1. monoclinic HgK2Cl4 (010) surface in C2/m, 8.3 Å slab: hybrid DFT (HSE06) mean distance to the nearest neighbour 2.679 Å, distance between the film's outermost nuclei 8.628 Å, shortest distance between two atoms 2.432 Å
2. tetragonal Fe2EuP2 (101) surface in I4/mmm, 10.6 Å slab: DFT-PBEsol mean distance to the nearest neighbour 2.317 Å, distance between the film's outermost nuclei 9.646 Å, shortest distance between two atoms 2.118 Å
3. Zr3NbTe8 in R-3m, sheet, 2 layers: r²SCAN+D3(BJ) mean distance to the nearest neighbour 2.858 Å, height between the outermost atoms 10.67 Å, mean spacing of the layers 7.021 Å
4. Mg4La2PtAg in Amm2, (110) surface, 5.8 Å film: DFT (r2SCAN) mean distance to the nearest neighbour 2.781 Å, distance between the film's outermost nuclei 5.614 Å, shortest distance between two atoms 2.581 Å
5. trigonal V2TiBaO8 (10-10) surface in P-3m1, 4.8 Å slab: hybrid DFT (HSE06) mean distance to the nearest neighbour 1.736 Å, distance between the film's outermost nuclei 3.575 Å, shortest distance between two atoms 1.607 Å
6. tetragonal ZnPdBaSb2 (110) surface in P4/nmm, 9.5 Å slab: DFT-PBEsol mean distance to the nearest neighbour 2.818 Å, distance between the film's outermost nuclei 7.349 Å, shortest distance between two atoms 2.594 Å
7. tetragonal Ga5MoSc2 (100) surface in I4mm, 9.2 Å slab: DFT (r2SCAN) mean distance to the nearest neighbour 2.619 Å, distance between the film's outermost nuclei 8.594 Å, shortest distance between two atoms 2.482 Å
8. trigonal Ga2AgPd2Sc (11-20) surface in P-3m1, 8.8 Å slab: DFT (r2SCAN) mean distance to the nearest neighbour 2.622 Å, distance between the film's outermost nuclei 6.725 Å, shortest distance between two atoms 2.513 Å
9. tetragonal InLa5Se4 (100) surface in I4/m, 9.7 Å slab: DFT (r2SCAN) mean distance to the nearest neighbour 2.979 Å, distance between the film's outermost nuclei 8.872 Å, shortest distance between two atoms 2.895 Å
10. tetragonal Ga3AuSc4 (110) surface in P4/mmm, 7.1 Å slab: DFT (r2SCAN) mean distance to the nearest neighbour 2.867 Å, distance between the film's outermost nuclei 5.127 Å, shortest distance between two atoms 2.753 Å
11. Ti2Fe3Pt4 in C2/m, (001) surface, 7.7 Å film: DFT-PBEsol mean distance to the nearest neighbour 2.591 Å, distance between the film's outermost nuclei 6.542 Å, shortest distance between two atoms 2.553 Å
12. tetragonal ZnZr4Hf (110) surface in P4/mmm, 6.6 Å slab: DFT (r2SCAN) mean distance to the nearest neighbour 2.929 Å, distance between the film's outermost nuclei 4.819 Å, shortest distance between two atoms 2.791 Å
13. monoclinic CuLaO3 (100) surface in P2_1/c, 12.8 Å slab: hybrid DFT (HSE06) mean distance to the nearest neighbour 1.913 Å, distance between the film's outermost nuclei 10.82 Å, shortest distance between two atoms 1.797 Å
14. orthorhombic VTiO4 (110) surface in Pmma, 4.0 Å slab: DFT-PBEsol mean distance to the nearest neighbour 1.758 Å, distance between the film's outermost nuclei 3.387 Å, shortest distance between two atoms 1.709 Å
15. trigonal Cu3Ni2Pt (11-20) surface in P3m1, 3.9 Å slab: DFT-PBEsol mean distance to the nearest neighbour 2.398 Å, distance between the film's outermost nuclei 2.706 Å, shortest distance between two atoms 2.214 Å
16. cubic AlAu2Ti (110) surface in Fm-3m, 6.8 Å slab: DFT (r2SCAN) mean distance to the nearest neighbour 2.731 Å, distance between the film's outermost nuclei 4.492 Å, shortest distance between two atoms 2.712 Å
17. triclinic Ga2Rh4Mg5 (001) surface in P-1, 14.9 Å slab: DFT (r2SCAN) mean distance to the nearest neighbour 2.547 Å, distance between the film's outermost nuclei 13.64 Å, shortest distance between two atoms 2.387 Å
18. GaNi2La, (10-10) slab, ~11 Å thick, indexed on the ordered crystal's axes, outermost La replaced by Ce: DFT-PBEsol mean distance to the nearest neighbour 2.450 Å, height between the outermost atoms 9.457 Å, distance from a replaced site to the nearest atom of the rest of the film 2.302 Å
19. Fe2CoPt in I-4m2, (100) surface, 7.2 Å film: DFT-PBEsol mean distance to the nearest neighbour 2.460 Å, distance between the film's outermost nuclei 5.482 Å, shortest distance between two atoms 2.405 Å
20. hexagonal NiFe2Mn (11-20) surface in P-6m2, 3.7 Å slab: DFT-PBEsol mean distance to the nearest neighbour 2.370 Å, distance between the film's outermost nuclei 2.805 Å, shortest distance between two atoms 2.334 Å
21. tetragonal In4La5Sr (110) surface in P4/mmm, 11.0 Å slab: DFT (r2SCAN) mean distance to the nearest neighbour 3.384 Å, distance between the film's outermost nuclei 9.055 Å, shortest distance between two atoms 3.160 Å
22. β-diboron trioxide (010) surface, 9.2 Å slab: DFT-PBEsol mean distance to the nearest neighbour 1.404 Å, distance between the film's outermost nuclei 7.947 Å, shortest distance between two atoms 1.336 Å
23. tetragonal AgMg3Ba4 (110) surface in P4/mmm, 5.9 Å slab: DFT (r2SCAN) mean distance to the nearest neighbour 3.454 Å, distance between the film's outermost nuclei 3.652 Å, shortest distance between two atoms 3.311 Å
24. RhSn4 in I41/acd, (001) surface, 5.8 Å film: DFT (r2SCAN) mean distance to the nearest neighbour 2.734 Å, distance between the film's outermost nuclei 2.866 Å, shortest distance between two atoms 2.734 Å